First-principles data

When Y3Fe2Ge3 in Cmcm is calculated with r²SCAN, the density ρ is 6.24 g cm⁻³, the cohesive energy (E_coh) is 4.82 eV/atom and the electronic density of states at the Fermi level N(EF) is 0.463 per eV per atom.

We ran r²SCAN on Zn2PN3 in Cmc21 and found that its density ρ is 5.40 g cm⁻³, its signed distance to the hull of all other phases (positive above) is -202 meV atom⁻¹ and its cohesive energy (E_coh) is 4.00 eV/atom.

When Zr3IrPt2Ga3 in P-62m is calculated with r²SCAN, the density ρ is 11.25 g cm⁻³, the cohesive energy (E_coh) is 5.92 eV/atom and the electronic density of states at the Fermi level N(EF) is 0.444 per eV per atom.

We ran GGA-PBE on Ru3Rh3Sn2B in P-62m and found that its density ρ is 10.82 g cm⁻³, its signed distance to the hull of all other phases (positive above) is 262 meV atom⁻¹, its cohesive energy (E_coh) is 5.63 eV/atom and its electronic density of states at the Fermi level N(EF) is 0.92 per eV per atom.

We ran r²SCAN on Li3BiZn2O6 in C2/m and found that its density ρ is 6.29 g cm⁻³, its signed distance to the hull of all other phases (positive above) is 18 meV atom⁻¹ and its cohesive energy (E_coh) is 3.89 eV/atom.

When LaRe2Ga2C in P4/mmm is calculated with r²SCAN, the density ρ is 11.14 g cm⁻³, the signed distance to the hull of all other phases (positive above) is 94 meV atom⁻¹ and the electronic density of states at the Fermi level N(EF) is 0.43 per eV per atom.

We ran r²SCAN on CaY2H4O2 in Imm2 and found that its density ρ is 3.73 g cm⁻³ and its cohesive energy (E_coh) is 4.68 eV/atom.

When BaGa2PH2 in Cm is calculated with r²SCAN, the density ρ is 4.33 g cm⁻³ and the cohesive energy (E_coh) is 3.14 eV/atom.

We ran GGA-PBEsol on CeNi2Zn in Fm-3m and found that its density ρ is 8.65 g cm⁻³ and its electronic density of states at the Fermi level N(EF) is 0.78 per eV per atom.

We ran r2SCAN+rVV10 on AgAlI4 in I41/a and found that its density ρ is 4.68 g cm⁻³, its signed distance to the hull of all other phases (positive above) is -28 meV atom⁻¹ and its cohesive energy (E_coh) is 2.73 eV/atom.

We ran r²SCAN on NaSrHg2 in Amm2 and found that its density ρ is 6.89 g cm⁻³, its signed distance to the hull of all other phases (positive above) is 46 meV atom⁻¹, its cohesive energy (E_coh) is 1.33 eV/atom and its electronic density of states at the Fermi level N(EF) is 0.69 per eV per atom.

When K2Cu3Se3 in P-62m is calculated with r²SCAN, the density ρ is 3.89 g cm⁻³, the signed distance to the hull of all other phases (positive above) is 73 meV atom⁻¹, the cohesive energy (E_coh) is 3.28 eV/atom and the electronic density of states at the Fermi level N(EF) is 0.22 per eV per atom.

We ran r²SCAN on Zr6RuSb2 in I4/mmm and found that its density ρ is 7.22 g cm⁻³, its signed distance to the hull of all other phases (positive above) is 197 meV atom⁻¹, its cohesive energy (E_coh) is 5.53 eV/atom and its electronic density of states at the Fermi level N(EF) is 0.47 per eV per atom.

When Ca2AgCl5 in Cm is calculated with r2SCAN+rVV10, the density ρ is 2.89 g cm⁻³, the signed distance to the hull of all other phases (positive above) is 45 meV atom⁻¹ and the cohesive energy (E_coh) is 4.00 eV/atom.

When AgHg2Pt3Se6 in P-3m1 is calculated with r²SCAN, the density ρ is 9.99 g cm⁻³, the signed distance to the hull of all other phases (positive above) is 35 meV atom⁻¹, the cohesive energy (E_coh) is 3.34 eV/atom and the electronic density of states at the Fermi level N(EF) is 0.36 per eV per atom.

When trigonal Rb2GeF6 is calculated with r²SCAN, the density ρ is 4.23 g cm⁻³ and the cohesive energy (E_coh) is 4.19 eV/atom.

We ran r²SCAN on Th3Si3PH2 in P-62m and found that its density ρ is 7.79 g cm⁻³, its cohesive energy (E_coh) is 5.15 eV/atom and its electronic density of states at the Fermi level N(EF) is 0.167 per eV per atom.

We ran r2SCAN+rVV10 on K5LiO2S in P4/mmm and found that its density ρ is 1.90 g cm⁻³, its signed distance to the hull of all other phases (positive above) is 39 meV atom⁻¹ and its cohesive energy (E_coh) is 2.99 eV/atom.

We ran r2SCAN+rVV10 on Zn3Te2I2 in P-4m2 and found that its density ρ is 5.28 g cm⁻³, its signed distance to the hull of all other phases (positive above) is 5 meV atom⁻¹ and its cohesive energy (E_coh) is 2.44 eV/atom.

We ran r²SCAN on Cs2LiPS4 in Cmc21 and found that its density ρ is 3.06 g cm⁻³, its signed distance to the hull of all other phases (positive above) is 30 meV atom⁻¹ and its cohesive energy (E_coh) is 3.45 eV/atom.

When TmAg2Zn in Fm-3m is calculated with r²SCAN, the density ρ is 9.92 g cm⁻³, the signed distance to the hull of all other phases (positive above) is 100 meV atom⁻¹ and the electronic density of states at the Fermi level N(EF) is 0.55 per eV per atom.

When LiCa2GeN3 in C2/c is calculated with r²SCAN, the density ρ is 3.60 g cm⁻³ and the cohesive energy (E_coh) is 4.26 eV/atom.

We ran r2SCAN+rVV10 on CdGe2S4 in I-4 and found that its density ρ is 4.02 g cm⁻³, its signed distance to the hull of all other phases (positive above) is 156 meV atom⁻¹ and its cohesive energy (E_coh) is 3.44 eV/atom.

When Pb2SnBr6 in C2/m is calculated with r2SCAN+rVV10, the density ρ is 5.89 g cm⁻³, the signed distance to the hull of all other phases (positive above) is 15 meV atom⁻¹ and the cohesive energy (E_coh) is 3.03 eV/atom.